Computed values

| crystal | symmetry | system | functional | remark | result |
|---|---|---|---|---|---|
| Al2 Ca1 Ga1 Si1 | I4mm, No. 107 | - | HSE06 | - | average volume per atom 19.5 Å3/atom |
| Ag1 As1 Cu2 O4 | Pmn21, No. 31 | - | PBEsol | without LO-TO splitting | maximum zone-center phonon frequency (no LO-TO splitting) 762 cm^-1 |
| Co4 Mo1 Zr1 | F-43m, No. 216 | - | HSE06 | doubtful: a missing or small moment may come from starting with too little spin, or none | formation energy 0.55 eV atom⁻¹ |
| 3R-AgInO2 | - | (11-20) in-plane biaxial strain of +1.6% | r2SCAN-L | - | strain-induced change in total energy 5.702 meV/atom; mean in-plane stress σ_∥ (positive = tensile) 3.837 GPa |